Simulation summary

crystal, space group, system, functional, remark, result, lab value
IrPtSi2, P21/m, "(010) surface, 7.1 Å film", optB88-vdW, -, work function 5.11 eV, -
Ca8P2SbAsI4, "P-1, #2", -, LAK, doubtful: it includes the strain energy of another functional's geometry, energy of mixing from Ca4PAsI2 and Ca4PSbI2 in the C2/m structure 4.250 meV/atom, -
alpha-SnO, "P4/nmm, #129", "2D sheet, 4 layers", r2SCAN+D3(BJ), -, ionization energy 4.33 eV, "SnO (P4/nmm): ionisation energy 4.65 eV (film, p-type, measured in air, photoelectron spectroscopy in air)"
Y3InP3N, "P4/mmm, #123", -, SCAN, doubtful: it includes the strain energy of another functional's geometry, energy of mixing from Y3InN4 and Y3InP4 in the Pm-3m structure 235.6 meV/atom, -
MoN, P3m1, "O substituting for N, 1 in 18", PBE, -, substitution energy -0.46 eV, -
alpha-PbO, "P4/nmm, #129", "2D sheet, 2 layers", r2SCAN+rVV10, -, electron affinity 2.16 eV, -
zinc-blende ScN, F-43m, "(110) surface, 5.1 Å film", PBE, -, ionization energy 3.43 eV, -
Bi2Sb4Te9, -, "neutral point defect Sb_Te (site 3 of 9) in a sheet, 30-atom cell, from the pure elements", SevenNet-0 (machine-learned potential), -, defect formation energy 0.71 eV, -